DFT results

| crystal | symmetry | method | remark | highest-frequency Γ mode without LO–TO splitting [1/cm] |
|---|---|---|---|---|
| Ga5P2As2Sb | No. 8 | DFT-PBEsol | without LO-TO splitting | 354 |
| PdNiSi2 | Pmn21 | SevenNet-l3i5 (machine-learned potential) | without LO-TO splitting | 367 |
| NiRuGeSi | No. 31 | SevenNet-l3i5 (machine-learned potential) | without LO-TO splitting | 421 |
| In4P2AsSb | No. 8 | DFT-PBE | without LO-TO splitting | 302 |
| Mo6Li2P3Cl3 | No. 6 | PET-MAD-S 1.6+D3(BJ) (machine-learned potential) | without LO-TO splitting | 404 |
| AlBa2As | No. 38 | SevenNet-l3i5 (machine-learned potential) | without LO-TO splitting | 210 |
| NbSiC2 | No. 156 | DFT-PBE | without LO-TO splitting | 700 |
| Al5P3As2 | No. 160 | DFT-PBEsol | without LO-TO splitting | 452 |